Computed values

tetragonal Nb8N (No. 136), substitutional S impurity at the N site (SN), 1-in-4 replacement by HSE06 hybrid DFT → electronic DOS in a window of about ±0.4 eV centered on the Fermi energy 0.645 states/eV per atom
monoclinic Nb5Bi (No. 12), substitutional Sn impurity at the Bi site (SnBi), 1-in-4 replacement by HSE06 hybrid DFT → electronic DOS in a window of about ±0.4 eV centered on the Fermi energy 0.590 states/eV per atom
rhombohedral Pb2AsI (No. 160), substitutional P impurity at the As site (PAs), 1-in-7 replacement by r2SCAN+SOC → electronic DOS in a window of about ±0.4 eV centered on the Fermi energy 0.110 states/eV per atom
trigonal Zr5TiN6 (No. 164), neutral Ti-on-Zr antisite defect (TiZr) (site 1 of 3), 36 atoms per supercell by DFT-LDA → electronic DOS in a window of about ±0.4 eV centered on the Fermi energy 0.357 states/eV per atom